Computed values

When LaBi2O4Cl (space group P4/mmm) is calculated with PBE, the D_calc is 7.39 g/cm3, the energy relative to the most stable decomposition products is -48 meV atom⁻¹ and the cohesive energy is 4.89 eV/atom.
We ran r2SCAN+D4 on (C6O2Br4)(Cl2) (space group P21/c) and found that its volume is 20.4 Å3/atom.
We ran r2SCAN linear response on intermetallic LaMnGa3 (space group I-4m2) (transition: Curie) and found that its MFA Curie temperature from linear-response Jij is 836 K, its Curie-Weiss temperature from linear response is 836 K, its linear-response magnon bandwidth W is 140 meV and its spin-wave stiffness D from linear response is 635 meV Å².
When FeCoAs (space group Pnma) is calculated with PBE, the D_calc is 8.50 g/cm3, the cohesive energy is 4.43 eV/atom and the total density of states (TDOS) at EF is 0.39 per eV per atom.
We ran HSE06 on LiAlSiTe4 (space group I-4) and found that its calculated electronic band gap is 1.97 eV.
We ran r2SCAN on 1144-type RbSrFe4As4 and found that its magnetic moment per atom is 0.00 μB per atom.
When GdC4 (space group Immm) is calculated with r2SCAN (remark: the magnetic order is undecided), the magnetic moment per atom is 0.00 μB per atom.
When the titanium manganese germanide TiMn6Ge6 (space group Immm) is calculated with PBE, the magnetic moment per atom is 0.93 μB per atom.